DFT results

## bare monoclinic HfO2(-111), surface Hf atom (bonded to 6 O, and to N of the adsorbate; 1.3 Å below the adsorbate-free surface's top heavy atom) beside reacted trisilylamine (split into SiH3 (on O) and H6NSi2 (on Hf)), coverage 0.76 per nm²
PBEsol ΔSCF on r²SCAN+rVV10 geometries results
remark: its lab check passed, but had no case like this; its calibration, in a metal, may not carry over; other products may be lower; less sure for a transition metal in a compound
core-level Hf 4f7/2 binding energy (from the vacuum level of the adsorbate-free surface, calibrated to one measured line): 21.00 eV